First-principles data

| Formula | Space group | System | Method | Remark | Computed bandgap energy [eV] |
|---|---|---|---|---|---|
| TiMnTe4 (titanium manganese telluride) | P-3m1 | at 1.5 GPa | rev-vdW-DF2 | - | 0.00 |
| TiMnCoSn intermetallic | F-43m | +1.5% biaxial strain in the (001) plane | r2SCAN | doubtful: the gap is so narrow that the bands may be crossed or inverted | 0.09 |
| MoSi2-type Ti2Pd | - | -4.5% biaxial strain in the (100) plane, other dimensions held | PBEsol | - | 0.00 |
| NaGeAs | P3m1 | - | sX-LDA | - | 0.40 |